Computed values

* Ti2CuAl9 (P-3m1): PET-OMat-S (machine-learned potential) elastic modulus C44 41.72 GPa, ν (Hill average) 0.285, polycrystalline longitudinal sound velocity 6.769 km/s, S-wave velocity of the polycrystalline material 3.710 km/s, Debye temperature from elastic constants 492.3 K
* cubic intermetallic IrIn₂ (Fm3̄m): N12 elastic modulus C44 39.29 GPa, ν (Hill average) 0.354, polycrystalline longitudinal sound velocity 3.861 km/s, S-wave velocity of the polycrystalline material 1.834 km/s, Debye temperature from elastic constants 222.2 K
* hexagonal yttrium platinum arsenide YPtAs (P6₃mc): MACE-MPA-0 (machine-learned potential) elastic modulus C44 35.92 GPa, ν (Hill average) 0.350, polycrystalline longitudinal sound velocity 4.121 km/s, S-wave velocity of the polycrystalline material 1.982 km/s, Debye temperature from elastic constants 241.9 K
* rhombohedral intermetallic LaPtNiSn (R3m): PET-OMat-S (machine-learned potential) elastic modulus C44 24.29 GPa, ν (Hill average) 0.343, polycrystalline longitudinal sound velocity 3.561 km/s, S-wave velocity of the polycrystalline material 1.742 km/s, Debye temperature from elastic constants 208.9 K
* tetragonal intermetallic Au₄Co₃ (I4/mmm): SevenNet-l3i5 (machine-learned potential) elastic modulus C44 19.06 GPa, ν (Hill average) 0.428, polycrystalline longitudinal sound velocity 3.764 km/s, S-wave velocity of the polycrystalline material 1.333 km/s, Debye temperature from elastic constants 182.6 K
* ZrV3In2C2 (P3m1): PET-MAD-S 1.6 (machine-learned potential) elastic modulus C44 91.28 GPa, ν (Hill average) 0.227, polycrystalline longitudinal sound velocity 5.868 km/s, S-wave velocity of the polycrystalline material 3.489 km/s, Debye temperature from elastic constants 471.7 K
* trigonal As3 B3 Ga1 Sb1 (P3m1): optB88-vdW elastic modulus C44 60.95 GPa, ν (Hill average) 0.179, theoretical Vickers hardness (H_v, empirical model) 11.24 GPa, polycrystalline longitudinal sound velocity 6.004 km/s, S-wave velocity of the polycrystalline material 3.753 km/s, Debye temperature from elastic constants 473.0 K
* rhombohedral intermetallic Mg₃Ti₂ (R3̄m): SevenNet-l3i5 (machine-learned potential) elastic modulus C44 10.18 GPa, ν (Hill average) 0.415, polycrystalline longitudinal sound velocity 4.963 km/s, S-wave velocity of the polycrystalline material 1.891 km/s, Debye temperature from elastic constants 234.2 K
* rhombohedral rubidium potassium lanthanum chloride RbK₂LaCl₆ (R3): MACE-MPA-0 (machine-learned potential) elastic modulus C44 4.81 GPa, ν (Hill average) 0.349, polycrystalline longitudinal sound velocity 2.760 km/s, S-wave velocity of the polycrystalline material 1.331 km/s, Debye temperature from elastic constants 133.1 K
* MgHg7SSe7 (P3m1): PBEsol elastic modulus C44 11.80 GPa, ν (Hill average) 0.375, polycrystalline longitudinal sound velocity 3.065 km/s, S-wave velocity of the polycrystalline material 1.369 km/s, Debye temperature from elastic constants 151.3 K
* tetragonal potassium nitride KN₃ (P4/mmm): LDA elastic modulus C44 -12.67 GPa
* LaAuSi2 (R-3m): PET-OMAD-S (machine-learned potential) (remark: doubtful: it relaxed to a cell whose proportions differ from the given one's by over 8%) elastic modulus C44 33.70 GPa, ν (Hill average) 0.354, polycrystalline longitudinal sound velocity 3.718 km/s, S-wave velocity of the polycrystalline material 1.767 km/s, Debye temperature from elastic constants 217.2 K